{"compound": "trigonal ordered Ge0.5Si0.5O2", "space_group": "P321, No. 150", "system": "at 6 GPa", "method": "r2SCAN", "mean atomic volume [A^3/atom]": 15}
{"compound": "SnGeTe2", "space_group": "R3m", "method": "PBE", "lattice parameter along the a axis [Å]": 4.370, "cell length c [Å]": 22.18, "ρ_calc [g/cm³]": 6.065, "nearest-neighbor distance averaged over all atoms [Å]": 2.977}
{"compound": "trigonal SnSi2C3", "space_group": "P3m1, No. 156", "method": "revTPSS", "formation energy per atom [eV per atom]": 0.1}
{"compound": "triclinic Si2As3PO14", "space_group": "P1, No. 1", "system": "+2% biaxial strain in the (001) plane, other dimensions held", "method": "PBEsol", "nearest-neighbor distance averaged over all atoms [Å]": 1.667, "d_min(Si–first shell) [Å]": 1.775, "longest Si–neighbour distance in the first coordination sphere [Å]": 1.850}
{"compound": "rhombohedral RuNiGe4", "space_group": "R-3m, No. 166", "method": "r2SCAN", "remark": "doubtful: it includes the strain energy of another functional's geometry", "formation energy per atom [eV per atom]": -0.1}
{"compound": "shandite-type Ni3In2S2", "method": "PBEsol", "electronic density of states near the Fermi level (within about 0.2 eV) [states/eV per atom]": 0.467}
{"compound": "GeSi3C3Sn", "space_group": "P3m1", "method": "PBEsol", "mean atomic volume [A^3/atom]": 14}
{"compound": "CsMn2P2", "space_group": "I4/mmm", "system": "+1.6% biaxial strain in the (001) plane", "method": "LDA", "magnetic moment [μB per atom]": 0.7}